DFT (r2SCAN) run on LiScSn2O6 (space group R3), +1.2% uniaxial strain along [0001] (remark: without LO-TO splitting) finished: ω_max(Γ) = 697 1/cm
hybrid DFT (HSE06) run on orthorhombic Au1 K3 O2 Rb2 Te1 (space group Pmm2), in the Rb2K3AgO2Te lattice finished: calculated energy gap = 2.43 eV
DFT (LDA) run on rhombohedral Al4 As2 In1 P3 (space group R3m), under 4.5 GPa finished: calculated energy gap = 0.93 eV
DFT (PBEsol) run on CsNaMg2SbAs (space group Imm2) finished: CBM effective mass = 0.14 mₑ
AM05 run on rhombohedral Te2 Tl1 Y1 (space group R-3m) finished: calculated energy gap = 0.62 eV
DFT (LDA) run on IrCo3Al4 (space group P4/mmm) finished: electronic DOS in a window of about ±0.2 eV centered on the Fermi energy = 0.451 states/eV per atom
DFT (PBEsol) run on trigonal Au1 Sb1 Sn1 (space group P3m1) (remark: without LO-TO splitting) finished: ω_max(Γ) = 132 1/cm
hybrid DFT (HSE06) run on triclinic Cd1 Cu2 S2 Se1 Sn1 Te1 (space group P1) finished: harmonic mean of the directional hole effective masses = 0.295 mₑ, energy of mixing ΔE_mix (reference states: Cu2CdSnS2Se2 and Cu2CdSnS2Te2, both in space group C2) = 5.511 meV/atom
SevenNet-0 (machine-learned potential) run on tetragonal Cd2 Cl7 Cs3 (space group I4/mmm) finished: isotropic shear modulus μ (Hill approximation) = 8.76 GPa, Hill-averaged Young's modulus = 23.29 GPa, elastic tensor component C11 = 37.45 GPa, elastic tensor component C12 = 13.81 GPa, elastic tensor component C13 = 15.69 GPa, elastic tensor component C33 = 39.00 GPa
PBEsol+DMFT run on cubic Br6 Cs2 K1 Mo1 (space group Fm-3m) finished: maximum dynamically screened moment of a d shell in the paramagnetic state = 2.858 μ_B, instantaneous d-shell moment (maximum over sites) = 3.057 μ_B
DFT (LDA) run on tetragonal Ag1 Cu1 Hg1 Sn1 Te4 (space group I-4) finished: incompressibility = 52 GPa
PET-OMAD-S (machine-learned potential) run on cubic Cu1 Ir1 Rh1 Ti1 (space group F-43m) finished: isotropic shear modulus μ (Hill approximation) = 68.30 GPa, Hill-averaged Young's modulus = 185.9 GPa, elastic tensor component C11 = 261.9 GPa, elastic tensor component C12 = 203.3 GPa, elastic tensor component C44 = 118.9 GPa, Poisson's ratio from the Hill-averaged bulk and shear moduli = 0.361
DFT (LDA) run on Y4Se3O4 (space group Amm2) finished: average volume per atom = 17.1 Å³ per atom
DFT (r2SCAN) run on monoclinic Al2 As2 In3 N1 P2 (space group Cm) finished: highest zone-center phonon frequency of the computed cell = 691.0 1/cm, energy of mixing ΔE_mix (reference states: In3Al2N3P2 and In3Al2As3P2, both in space group Cm) = 5.009 meV/atom
hybrid DFT (HSE06) run on rhombohedral F6 Pb1 Zn1 (space group R-3), +1% axial strain in the [1-100] direction finished: calculated minimum direct energy gap = 4.165 eV, strain-induced change in total energy = 0.124 meV/atom, stress along the uniaxial loading direction (positive for tension) = 0.274 GPa
HISS run on tetragonal B4 C1 O4 (space group I-4) finished: θ_D from elastic constants = 1508 K